First-principles data

Formula  Space group  Case  Functional  Result
MoReSe4  P-6m2  -  SCAN  average DOS within approximately ±0.2 eV of the Fermi level 0.509 states/eV per atom
orthorhombic Ga₂AlAs₂Sb  Imm2, orthorhombic  uniaxially strained by -2.25% along [100], zero transverse strain  r²SCAN  strain energy E_s 5.477 meV atom⁻¹; uniaxial stress (tension positive) -3.108 GPa
orthorhombic HfV₃O₈  Immm, orthorhombic  -  GGA-PBE  average DOS within approximately ±0.4 eV of the Fermi level 0.482 states/eV per atom; spin polarization near the Fermi level 95.08 %; max. atomic spin moment m_s 0.854 μ_B
monoclinic ordered Si₂.₅Ge₀.₅N₄  Cc, monoclinic  -  HSE06@PBE  calculated VBM–CBM gap 5.65 eV
trigonal MgCu₂ZnO₄  P3m1, trigonal  -  GGA-PBEsol  calculated density 5.082 g/cm^3; average nearest-neighbor distance ⟨d_NN⟩ 1.945 angstrom; unit-cell edge length a 3.206 angstrom; unit cell dimension c 10.31 angstrom; mean bond length between the Cu site and its 4 nearest neighbours 1.949 angstrom
Ba2SrSi6  P-3m1  -  PBE+D3  average DOS within approximately ±0.2 eV of the Fermi level 0.303 states/eV per atom
Li3NbS4  P-43m  -  BLYP  ν (Hill average) 0.244; polycrystalline longitudinal sound velocity 3.335 km/s; v_t (polycrystal) 1.940 km/s; Debye temperature (elastic) 204.7 K
Mg2ZnO3  P-3m1  -1.5% uniaxial strain along [0001], other dimensions held  rigid-ion Morse (force field)  strain energy E_s 2.159 meV atom⁻¹; uniaxial stress (tension positive) -4.958 GPa